Task: estimate the DFT (r2SCAN) result for a Hf-on-Ti substitution (Hf_Ti) in TiNb₆Ga (Amm2) (1/4 substitution).
Answer: lattice constant a 3.383 Å, lattice constant b 9.114 Å, lattice constant c 9.186 Å, mean distance from the doped site to its 14 nearest neighbours 3.063 Å and change in volume per atom 0.902 %

Q: What does optB86b-vdW give for Mo substituting for Ta in TaRhCo4 (F-43m) (1 in 4)?
A: The density of states within about 0.4 eV of the Fermi level is 1.405 states/eV per atom, the spin polarisation near the Fermi level is -52.04 %, the net spin moment of the cell is 22.18 μB and the largest spin moment on one atom is 1.362 μB.

Q: What does DFT (PBEsol) give for a Co-on-Ni substitution (Co_Ni) in Pt₂Ni₂GeSi (P4mm) (1/8 substitution)?
A: The density of states within about 0.4 eV of the Fermi level is 0.233 states/eV per atom.

Task: estimate the hybrid DFT (HSE06) result for Zr substituting for Y (site 2 of 2) in Y4ZnC2Bi (P-6m2) (1 in 16) (remark: doubtful: it includes the strain energy of another functional's geometry).
Answer: substitution energy -0.82 eV

Task: estimate the r2SCAN+D3(BJ)-ATM result for the neutral Br vacancy (V_Br) in K₄CdBr₆ (R3̄c) (relative to the pure elements, supercell of 44 atoms) (remark: doubtful: it includes the strain energy of another functional's geometry).
Answer: defect formation energy 3.65 eV

Q: What does HISS give for a (110) slab of Fe₃PtNi₂ (~7 Å thick, indexed on the ordered crystal's axes, outermost Fe replaced by W)?
A: The net moment is 0.56 μB per atom.

Q: What does rev-vdW-DF2 give for ordered Sr₀.₅Ca₁.₅Zn (P4mm)?
A: The density of states within about 0.4 eV of the Fermi level is 0.849 states/eV per atom.

Q: What does BEEF-vdW give for MnCu4S5 (I-4)?
A: The density of states within about 0.2 eV of the Fermi level is 0.486 states/eV per atom, the spin polarisation near the Fermi level is 32.30 % and the largest spin moment on one atom is 1.818 μB.

Q: What does r2SCAN+D3(BJ)-ATM+SOC give for ZrBi (P213)?
A: The density of states within about 0.4 eV of the Fermi level is 0.474 states/eV per atom.

Q: What does r2SCAN+rVV10 give for a Co-on-Mn substitution (Co_Mn) in Mn₂Al (I4/mmm) (1/18 substitution)?
A: The density of states within about 0.4 eV of the Fermi level is 0.804 states/eV per atom.

Task: estimate the mBJ result for Ca₆SiGeN₆ (R3).
Answer: calculated band gap 1.96 eV

Task: estimate the r2SCAN+rVV10 result for the SrCaPtAu(110) surface (F4̄3m) (7.6-Å-thick slab) (remark: doubtful: it includes the strain energy of another functional's geometry).
Answer: surface energy 0.82 J/m²